K3BaPu2O9 in Cm, No. 8 was studied in DFT-r2SCAN, where its mh at 2° to [100] equals 7.0 m0 and its hole effective mass along the b axis equals 7.3 m0. Within r²SCAN+rVV10, FrK2TaPo4 in I-42m, No. 121 is found to have a basal-plane hole effective mass of 0.75 m0 and a hole mass parallel to the c-axis of 0.63 m0. Mn5Si4O14 in P-1, No. 2 was studied in r²SCAN+U, where its effective mass of holes at 4° to the b-axis equals 36 m0. Within DFT-r2SCAN, YBi2PuO8 in C2/m is found to have a hole effective mass mh* at 14° from [001] of 1.2 m0, a mh* (14° from a*) of 2.5 m0 and a hole effective mass along the b axis of 4.7 m0.